amorphous InGaZnO4, O atom (bonded to 1 In, 1 Ga and 1 Zn; 2.54 Å from the defect) at an O vacancy holding one H (charge +1; as H on metal; the missing O was bonded to 1 In and 2 Zn; nearest metals Zn at 2.0 Å, In at 2.1 Å, Zn at 2.3 Å, Ga at 2.8 Å and Ga at 3.0 Å) by r²SCAN (remark: not checked against measurements; a learned potential made the glass; without the cell's charged background, about 0.2 eV higher per unit of positive charge; with the core hole its sign may differ) -> O 1s binding energy shift in the initial-state approximation, relative to the O mean in the pristine film 0.34 eV, O 1s BE shift (initial state only, same atom, defective minus pristine) 0.37 eV
amorphous InGaO_x (In/Ga = 1/1), O atom (bonded to 1 In and 2 Ga; 3.56 Å from the defect) at an O vacancy (charge +2; the missing O was bonded to 2 In and 1 Ga; nearest metals In at 2.1 Å, In at 2.7 Å, Ga at 3.0 Å, Ga at 3.1 Å and Ga at 3.2 Å) by r²SCAN (remark: not checked against measurements; a learned potential made the glass; includes a lasting rearrangement of the glass; without the cell's charged background, about 0.2 eV higher per unit of positive charge; with the core hole its sign may differ) -> O 1s binding energy shift in the initial-state approximation, relative to the O mean in the pristine film -0.26 eV, O 1s BE shift (initial state only, same atom, defective minus pristine) -0.11 eV
non-crystalline In–Ga–Zn oxide with [In]:[Ga]:[Zn] = 4:1:1, O atom (bonded to 3 In and 1 Zn; 3.40 Å from the defect) at an O vacancy holding one H (charge -1; as H on metal; the missing O was bonded to 2 In and 1 Ga; nearest metals In at 1.7 Å, In at 1.8 Å, In at 2.1 Å, In at 3.0 Å and In at 3.6 Å) by r²SCAN (remark: not checked against measurements; a learned potential made the glass; it may ionize in a larger cell; metals trap two of the electrons, and in HSE06 such forms are almost never as stable as charge +1; without the cell's charged background, about 0.2 eV higher per unit of positive charge; with the core hole its sign may differ) -> O 1s binding energy shift in the initial-state approximation, relative to the O mean in the pristine film 0.16 eV, O 1s BE shift (initial state only, same atom, defective minus pristine) -0.08 eV
non-crystalline In–Ga–Zn oxide with [In]:[Ga]:[Zn] = 3:1:1, O atom (bonded to 4 In; 3.06 Å from the defect) at an O vacancy (charge +2; the missing O was bonded to 1 In and 2 Ga; nearest metals Ga at 2.0 Å, In at 2.1 Å, Ga at 2.3 Å, Zn at 2.7 Å and In at 3.4 Å) by r²SCAN (remark: not checked against measurements; a learned potential made the glass; without the cell's charged background, about 0.2 eV higher per unit of positive charge; with the core hole its sign may differ) -> O 1s binding energy shift in the initial-state approximation, relative to the O mean in the pristine film -0.03 eV, O 1s BE shift (initial state only, same atom, defective minus pristine) 0.23 eV
amorphous InZnO_x (In/Zn = 5/1), O atom (bonded to 3 In and 1 Zn; 3.17 Å from the defect) at an O vacancy holding one H (charge +1; as H on metal; the missing O was bonded to 4 In; nearest metals In at 2.0 Å, In at 2.2 Å, In at 2.8 Å, In at 3.0 Å and In at 3.6 Å) by r²SCAN (remark: not checked against measurements; a learned potential made the glass; without the cell's charged background, about 0.2 eV higher per unit of positive charge; with the core hole its sign may differ) -> O 1s binding energy shift in the initial-state approximation, relative to the O mean in the pristine film 0.18 eV, O 1s BE shift (initial state only, same atom, defective minus pristine) 0.00 eV
non-crystalline In–Ga–Zn oxide with [In]:[Ga]:[Zn] = 2:2:1, O atom (bonded to 1 In, 1 Ga and 1 Zn; 3.51 Å from the defect) at interstitial H (charge -1; as H on metal; nearest metals In at 1.8 Å, In at 2.1 Å, Ga at 3.3 Å, Zn at 3.4 Å and In at 3.6 Å) by r²SCAN (remark: not checked against measurements; a learned potential made the glass; usually not the lowest form at this charge; without the cell's charged background, about 0.2 eV higher per unit of positive charge; with the core hole its sign may differ) -> O 1s binding energy shift in the initial-state approximation, relative to the O mean in the pristine film -0.51 eV, O 1s BE shift (initial state only, same atom, defective minus pristine) -0.06 eV
non-crystalline In–Ga–Zn oxide with [In]:[Ga]:[Zn] = 5:1:3, O atom (bonded to 2 In, 1 Ga and 1 Zn; 3.10 Å from the defect) at an O vacancy (charge +2; the missing O was bonded to 2 In and 2 Zn; nearest metals Zn at 2.3 Å, In at 2.6 Å, Zn at 2.8 Å, In at 2.8 Å and Ga at 3.1 Å) by r²SCAN (remark: not checked against measurements; a learned potential made the glass; includes a lasting rearrangement of the glass; without the cell's charged background, about 0.2 eV higher per unit of positive charge; with the core hole its sign may differ) -> O 1s binding energy shift in the initial-state approximation, relative to the O mean in the pristine film 0.18 eV, O 1s BE shift (initial state only, same atom, defective minus pristine) 0.16 eV
non-crystalline In–Ga–Zn oxide with [In]:[Ga]:[Zn] = 5:1:6, O atom (bonded to 1 In and 3 Zn; 3.27 Å from the defect) at interstitial H (charge +1; as a hydroxyl; nearest metals Zn at 2.4 Å, Zn at 2.4 Å, In at 2.5 Å, Zn at 2.8 Å and In at 2.9 Å) by r²SCAN (remark: not checked against measurements; a learned potential made the glass; without the cell's charged background, about 0.2 eV higher per unit of positive charge; with the core hole its sign may differ) -> O 1s binding energy shift in the initial-state approximation, relative to the O mean in the pristine film 0.36 eV, O 1s BE shift (initial state only, same atom, defective minus pristine) 0.07 eV
amorphous In2O3, O atom (bonded to 3 In; 3.13 Å from the defect) at an O vacancy holding one H (charge +1; as H on metal; the missing O was bonded to 4 In; nearest metals In at 1.8 Å, In at 2.6 Å, In at 2.6 Å, In at 3.6 Å and In at 3.6 Å) by r²SCAN (remark: not checked against measurements; a learned potential made the glass; includes a lasting rearrangement of the glass; without the cell's charged background, about 0.2 eV higher per unit of positive charge; with the core hole its sign may differ) -> O 1s binding energy shift in the initial-state approximation, relative to the O mean in the pristine film -0.27 eV, O 1s BE shift (initial state only, same atom, defective minus pristine) -0.05 eV
non-crystalline In–Ga–Zn oxide with [In]:[Ga]:[Zn] = 10:1:1, O atom (bonded to 4 In; 2.85 Å from the defect) at interstitial H (charge -1; as H on metal; nearest metals In at 1.9 Å, In at 2.2 Å, In at 2.5 Å, In at 3.4 Å and In at 3.6 Å) by r²SCAN (remark: not checked against measurements; a learned potential made the glass; usually not the lowest form at this charge; includes a lasting rearrangement of the glass; without the cell's charged background, about 0.2 eV higher per unit of positive charge; with the core hole its sign may differ) -> O 1s binding energy shift in the initial-state approximation, relative to the O mean in the pristine film 0.21 eV, O 1s BE shift (initial state only, same atom, defective minus pristine) 0.29 eV
amorphous InGaO_x (In/Ga = 3/1), O atom (bonded to 1 In and 2 Ga; 2.76 Å from the defect) at interstitial H (charge -1; as a hydroxyl; nearest metals Ga at 2.5 Å, Ga at 2.5 Å, In at 2.5 Å, In at 2.6 Å and In at 2.7 Å) by r²SCAN (remark: not checked against measurements; a learned potential made the glass; metals trap two of the electrons, and in HSE06 such forms are almost never as stable as charge +1; without the cell's charged background, about 0.2 eV higher per unit of positive charge; with the core hole its sign may differ) -> O 1s binding energy shift in the initial-state approximation, relative to the O mean in the pristine film 0.24 eV, O 1s BE shift (initial state only, same atom, defective minus pristine) 0.13 eV
non-crystalline In–Ga–Zn oxide with [In]:[Ga]:[Zn] = 3:1:2, O atom (bonded to 2 In, 1 Ga and 1 Zn; to 1 In, 1 Ga and 1 Zn without the defect; 2.99 Å from the defect) at interstitial H (charge +1; as a hydroxyl; nearest metals In at 2.6 Å, In at 2.7 Å, In at 2.8 Å, Ga at 2.8 Å and In at 2.9 Å) by r²SCAN (remark: not checked against measurements; a learned potential made the glass; without the cell's charged background, about 0.2 eV higher per unit of positive charge; with the core hole its sign may differ) -> O 1s binding energy shift in the initial-state approximation, relative to the O mean in the pristine film 0.33 eV, O 1s BE shift (initial state only, same atom, defective minus pristine) 0.32 eV
amorphous GaZnO_x (Ga/Zn = 1/1), O atom (bonded to 3 Ga; 2.45 Å from the defect) at an O vacancy holding two H (charge 0; as two H on metals; the missing O was bonded to 2 Ga and 1 Zn; nearest metals Ga at 1.8 Å, Zn at 1.9 Å, Ga at 2.2 Å, Zn at 3.2 Å and Ga at 3.2 Å) by r²SCAN (remark: not checked against measurements; a learned potential made the glass; with the core hole its sign may differ) -> O 1s binding energy shift in the initial-state approximation, relative to the O mean in the pristine film 0.64 eV, O 1s BE shift (initial state only, same atom, defective minus pristine) -0.23 eV
non-crystalline In–Ga–Zn oxide with [In]:[Ga]:[Zn] = 1:4:1, O atom (bonded to 1 In and 2 Ga; 2.42 Å from the defect) at interstitial H (charge +1; as a hydroxyl; nearest metals In at 2.5 Å, In at 2.7 Å, Ga at 3.0 Å, In at 3.2 Å and In at 3.3 Å) by r²SCAN (remark: not checked against measurements; a learned potential made the glass; without the cell's charged background, about 0.2 eV higher per unit of positive charge; with the core hole its sign may differ) -> O 1s binding energy shift in the initial-state approximation, relative to the O mean in the pristine film 0.03 eV, O 1s BE shift (initial state only, same atom, defective minus pristine) 0.15 eV
amorphous InZnO_x (In/Zn = 1/5), O atom (bonded to 3 In and 1 Zn; 3.73 Å from the defect) at interstitial H (charge -1; as a hydroxyl; nearest metals Zn at 2.4 Å, Zn at 2.5 Å, Zn at 2.5 Å, Zn at 2.5 Å and Zn at 2.6 Å) by r²SCAN (remark: not checked against measurements; a learned potential made the glass; it may ionize in a larger cell; metals trap two of the electrons, and in HSE06 such forms are almost never as stable as charge +1; without the cell's charged background, about 0.2 eV higher per unit of positive charge; with the core hole its sign may differ) -> O 1s binding energy shift in the initial-state approximation, relative to the O mean in the pristine film -0.01 eV, O 1s BE shift (initial state only, same atom, defective minus pristine) -0.01 eV
non-crystalline In–Ga–Zn oxide with [In]:[Ga]:[Zn] = 1:1:4, O atom (bonded to 1 Ga and 3 Zn; 2.67 Å from the defect) at an O vacancy (charge +2; the missing O was bonded to 1 In and 3 Zn; nearest metals Zn at 2.4 Å, Zn at 2.4 Å, Zn at 2.4 Å, In at 2.6 Å and Zn at 3.1 Å) by r²SCAN (remark: not checked against measurements; a learned potential made the glass; includes a lasting rearrangement of the glass; without the cell's charged background, about 0.2 eV higher per unit of positive charge; with the core hole its sign may differ) -> O 1s binding energy shift in the initial-state approximation, relative to the O mean in the pristine film 0.51 eV, O 1s BE shift (initial state only, same atom, defective minus pristine) 0.23 eV
amorphous Ga2O3, O atom (bonded to 4 Ga; 3.38 Å from the defect) at interstitial H (charge -1; as a hydroxyl; nearest metals Ga at 2.4 Å, Ga at 2.4 Å, Ga at 2.5 Å, Ga at 2.8 Å and Ga at 3.2 Å) by r²SCAN (remark: not checked against measurements; a learned potential made the glass; metals trap two of the electrons, and in HSE06 such forms are almost never as stable as charge +1; includes a lasting rearrangement of the glass; without the cell's charged background, about 0.2 eV higher per unit of positive charge; with the core hole its sign may differ) -> O 1s binding energy shift in the initial-state approximation, relative to the O mean in the pristine film -0.06 eV, O 1s BE shift (initial state only, same atom, defective minus pristine) -0.04 eV
non-crystalline In–Ga–Zn oxide with [In]:[Ga]:[Zn] = 3:2:1, O atom (bonded to 2 In and 2 Zn; 3.60 Å from the defect) at an O vacancy (charge +2; the missing O was bonded to 2 In, 1 Ga and 1 Zn; nearest metals Zn at 2.5 Å, In at 2.8 Å, Ga at 2.8 Å, In at 3.3 Å and In at 3.5 Å) by r²SCAN (remark: not checked against measurements; a learned potential made the glass; includes a lasting rearrangement of the glass; without the cell's charged background, about 0.2 eV higher per unit of positive charge; with the core hole its sign may differ) -> O 1s binding energy shift in the initial-state approximation, relative to the O mean in the pristine film 0.24 eV, O 1s BE shift (initial state only, same atom, defective minus pristine) -0.12 eV
non-crystalline In–Ga–Zn oxide with [In]:[Ga]:[Zn] = 2:3:1, O atom (of a hydroxyl; neighbours Ga at 1.91 Å (which has 5 O), In at 2.16 Å (6 O); H at 0.979 Å; 0.98 Å from the defect) at interstitial H (charge +1; as a hydroxyl; nearest metals Ga at 2.4 Å, Ga at 2.7 Å, In at 2.7 Å, Zn at 2.8 Å and Ga at 2.9 Å) by r²SCAN (remark: not checked against measurements; a learned potential made the glass; without the cell's charged background, about 0.2 eV higher per unit of positive charge; with the core hole its sign may differ) -> O 1s binding energy shift in the initial-state approximation, relative to the O mean in the pristine film 0.59 eV, O 1s BE shift (initial state only, same atom, defective minus pristine) 1.32 eV
amorphous InZnO_x (In/Zn = 1/2), O atom (bonded to 2 In and 2 Zn; 2.95 Å from the defect) at interstitial H (charge -1; as a hydroxyl; nearest metals Zn at 2.4 Å, In at 2.4 Å, In at 2.8 Å, Zn at 3.0 Å and In at 3.0 Å) by r²SCAN (remark: not checked against measurements; a learned potential made the glass; it may ionize in a larger cell; metals trap two of the electrons, and in HSE06 such forms are almost never as stable as charge +1; without the cell's charged background, about 0.2 eV higher per unit of positive charge; with the core hole its sign may differ) -> O 1s binding energy shift in the initial-state approximation, relative to the O mean in the pristine film -0.01 eV, O 1s BE shift (initial state only, same atom, defective minus pristine) -0.15 eV
amorphous In-Ga-Zn oxide (In:Ga:Zn = 4:2:3), O atom (bonded to 2 In and 2 Zn; 3.21 Å from the defect) at an O vacancy (charge 0; the missing O was bonded to 2 In, 1 Ga and 1 Zn; nearest metals In at 1.7 Å, Zn at 1.9 Å, In at 2.5 Å, Ga at 2.6 Å and Zn at 3.5 Å) by r²SCAN (remark: not checked against measurements; a learned potential made the glass; it may ionize in a larger cell; with the core hole its sign may differ) -> O 1s binding energy shift in the initial-state approximation, relative to the O mean in the pristine film 0.07 eV, O 1s BE shift (initial state only, same atom, defective minus pristine) -0.04 eV
amorphous In-Zn oxide (In:Zn = 2:1), O atom (bonded to 2 In and 2 Zn; 3.85 Å from the defect) at an O vacancy holding one H (charge -1; as H on metal; the missing O was bonded to 3 In and 1 Zn; nearest metals Zn at 1.8 Å, In at 1.8 Å, In at 2.2 Å, Zn at 2.9 Å and In at 3.2 Å) by r²SCAN (remark: not checked against measurements; a learned potential made the glass; it may ionize in a larger cell; metals trap two of the electrons, and in HSE06 such forms are almost never as stable as charge +1; without the cell's charged background, about 0.2 eV higher per unit of positive charge; with the core hole its sign may differ) -> O 1s binding energy shift in the initial-state approximation, relative to the O mean in the pristine film 0.11 eV, O 1s BE shift (initial state only, same atom, defective minus pristine) 0.03 eV
amorphous In-Ga oxide (In:Ga = 2:1), O atom (bonded to 2 In and 1 Ga; to 3 In and 1 Ga without the defect; 2.21 Å from the defect) at an O vacancy (charge +2; the missing O was bonded to 3 In and 1 Ga; nearest metals Ga at 2.1 Å, In at 2.4 Å, In at 2.6 Å, Ga at 3.2 Å and In at 3.3 Å) by r²SCAN (remark: not checked against measurements; a learned potential made the glass; without the cell's charged background, about 0.2 eV higher per unit of positive charge; with the core hole its sign may differ) -> O 1s binding energy shift in the initial-state approximation, relative to the O mean in the pristine film 0.28 eV, O 1s BE shift (initial state only, same atom, defective minus pristine) 0.38 eV
amorphous InGaO_x (In/Ga = 1/5), O atom (bonded to 3 Ga; 3.69 Å from the defect) at interstitial H (charge -1; as a hydroxyl; nearest metals Ga at 2.5 Å, In at 2.6 Å, Ga at 2.7 Å, Ga at 3.0 Å and Ga at 3.1 Å) by r²SCAN (remark: not checked against measurements; a learned potential made the glass; metals trap two of the electrons, and in HSE06 such forms are almost never as stable as charge +1; without the cell's charged background, about 0.2 eV higher per unit of positive charge; with the core hole its sign may differ) -> O 1s binding energy shift in the initial-state approximation, relative to the O mean in the pristine film -0.36 eV, O 1s BE shift (initial state only, same atom, defective minus pristine) -0.05 eV